Calculated properties

Crystal	Space group	System	Method	Remark	Result
the gas-phase dissociative ionization e⁻ + Te(vinyl)Cl → Te(vinyl) + Cl⁺ + 2 e⁻	-	-	CCSD(T)//ωB97X-D3(BJ)	not checked against measurements	Eth (thermochemical, 0 K) 15.47 eV
clean Ru(0001) surface	-	reaction [C2F3O2]* + Ru(EtCp)2 → EtCp* + [C2F3O2]Ru(EtCp)* (Ru(EtCp)2 = bis(ethylcyclopentadienyl)ruthenium) at a full inhibitor layer of CF3COOH (bound by CF3COOH → C2O2F3* + ½ H2; 6.3 per nm²), less one molecule per cell,, 10 Pa gas pressure, 1.57 nm² cell	transition-state theory on r2SCAN+rVV10	not checked against measurements; from a constrained structure, not a true saddle; the final products' energy is unknown; with estimated vibrations	log10 of the net rate per site in s⁻¹ at 150 °C, ignoring competing reactions -49.5; log10 of the net rate per site in s⁻¹ at 250 °C, ignoring competing reactions -40.4; log10 of the net rate per site in s⁻¹ at 350 °C, ignoring competing reactions -34.1
EtSH adsorbed on Si(111), with one CH3 on each top Si atom	-	non-dissociative adsorption, θ = 0.87 nm⁻²	RPBE-D3//r2SCAN+rVV10	not checked against measurements	adsorption energy E_ads (negative = exothermic) -0.26 eV
gaseous WO(OMe)2	-	name: dimethoxooxotungsten	binary-encounter-Bethe (BEB) theory on Hartree-Fock orbitals with an ωB97M-V threshold	not checked against measurements; Hartree-Fock's electronic state may differ from DFT's	peak electron-impact total ionization cross section (TICS) 14.3 Å²; electron energy at which the ionization cross section peaks 84 eV
ZrO₂:Y (Pca2₁, 12.5% cation-site substitution, 3.12% of O sites vacant for charge balance)	-	cell and ions relaxed to zero stress, single Zr₂₈Y₄O₆₂ SQS cell, single-domain state, 1 along the long axis, 3 along P measured from the fluorite phase	LDA	not checked against measurements; a more distorted form of the stress-free polar phase is lower	elastic stiffness C11 333 GPa; elastic stiffness C22 376 GPa; elastic stiffness C33 386 GPa; elastic stiffness C23 142 GPa; elastic stiffness C13 132 GPa; elastic stiffness C12 157 GPa
metathesis reaction MoCl₅ + AlI₃ → MoCl₄I + AlClI₂ in the gas phase	-	-	r2SCAN-D4//ωB97X-D3(BJ)	not checked against measurements	ΔH_rxn at 298 K -20.7 kJ mol⁻¹
freestanding (001) film of orthorhombic TiO₂ (brookite, space group Pbca) with a thickness of 6 cation layers	-	indexed with a = 9.2 Å, b = 5.4 Å, c = 5.1 Å, coverage of 2 HF per 50 Å² on each surface	r2SCAN+rVV10	not checked against measurements; sensitive to the arrangement of H	vacuum-level difference ΔE_vac between the two sides (absolute value) 0.00 eV; ionisation potential shift relative to the clean slab (measured from the bulk valence band maximum, averaged over the two faces) 0.53 eV
underdense amorphous InGaZnO₄ of density 5.53 g/cm³	-	O atom (bonded to 3 In; 3.96 Å from the defect) at interstitial H (charge -1; as a hydroxyl; nearest metals In at 2.5 Å, In at 2.7 Å, Ga at 2.9 Å, In at 3.0 Å and Ga at 3.0 Å)	r²SCAN	such values missed their lab check; a learned potential made the glass; it may ionize in a larger cell; metals trap two of the electrons, and in HSE06 such forms are almost never as stable as charge +1	¹⁷O NMR quadrupolar coupling parameter C_Q 4.62 MHz; η (EFG) 0.58
D023 ZrAl₃	-	top-surface normal (101), J ∥ [010], single crystal, specularity parameter 0, D0_23 type	r2SCAN + a Boltzmann size-effect model	not checked against measurements; its bulk resistivity comes from a calculation that missed its lab check	resistivity of a 5 nm wide square wire at 295 K 40.3 μΩ cm; resistivity of a 10 nm wide square wire at 295 K 24.3 μΩ cm; resistivity of a 20 nm wide square wire at 295 K 16.1 μΩ cm
α-cristobalite SiO₂(101) with 4.9 single Si-OH groups per nm²	-	reaction O-H* + BCl3 → O-BCl2* + HCl (first ligand exchange), periodic surface cell, 1.63 nm²	HSE06-D3(BJ)//r2SCAN+rVV10	not checked against measurements	energy of adsorption before reaction, with negative values for bound states -0.74 eV; energy of reaction from isolated reactants to isolated products, at the best site identified -0.71 eV
rutile TiO2 with 4 Ga for Ti and 4 Sb for Ti in 8 formula units	-	lowest arrangement found, stress-free, space group P-421m	PBEsol	not checked against measurements	min. optical phonon freq. at Γ (24 atoms/cell, no NAC) 110 cm-1; maximum optical phonon frequency at Γ (24-atom cell, LO–TO splitting neglected) 764 cm-1
C	Fd3̄m	pulled along [111] under a steady isostatic pressure of 4 GPa, otherwise free to deform, stress and strain zeroed after pressurization	r²SCAN	-	volume change at 13.2% tensile strain 12.0 %; volume change at 13.8% tensile strain 12.5 %; volume change at 14.4% tensile strain 13.0 %; volume change at 15% tensile strain 13.4 %